First-principles data

nickel copper telluride Ni₂CuTe₆ (#12) by r2SCAN+D3(BJ) (remark: doubtful) -> c-axis lattice parameter 8.575 Å
B3 MgS by DD-r2SCANH -> calculated Eg 5.69 eV
Hf-Pd-Sn compound Hf₃Pd₂Sn₃ (#189) by r²SCAN -> ΔEf -0.52 eV atom⁻¹
lithium silver chromium oxide LiAgCrO₄ (#82), +2.4% uniaxial strain along [001] by PET-OMAD-S (machine-learned potential) -> mean atomic volume 14.3 Å³/atom
Pd-Cu compound Pd₄Cu₅ (#12) by PET-MAD-S 1.6 (machine-learned potential) -> bulk modulus B0 148 GPa
Pt₂Zr₂Te₃Se₅ (#6), +0.8% uniaxial strain along [010] by LDA -> density of states within about 0.4 eV of the Fermi energy 0.228 states/eV per atom
Sc₄SiGeTe₂ (#10) by MACE-MPA-0 (machine-learned potential) -> mean atomic volume 23.3 Å³/atom
Cd4STe3 (P3m1) by SevenNet-0 (machine-learned potential) -> mean atomic volume 33.8 Å³/atom
Ni-Pd-Cu-Sn compound Ni₂Pd₄Cu₃Sn₃ (#156) by LDA -> density of states within about 0.4 eV of the Fermi energy 0.498 states/eV per atom
iron germanide Fe₇Ge (#139) by r²SCAN -> mean atomic volume 12.1 Å³/atom
fluorite-type PbO₂, at 3 GPa by HSE06 -> density of states within about 0.2 eV of the Fermi energy 0.140 states/eV per atom
Ba-Ga-Al-Sn compound Ba₃GaAlSn₂ (#44) by r2SCAN+D3(BJ)-ATM+SOC -> density of states within about 0.2 eV of the Fermi energy 0.317 states/eV per atom